Calculated properties

In the lab, the (110) surface of AlSb (F-43m) shows an electron affinity of 3.65 eV (single crystal, (110) face, photoelectric threshold minus gap).
Task: estimate the RPBE result for AlSb(110) (film 4.4 angstroms in thickness).
Answer: E_vac − E_CBM 3.58 eV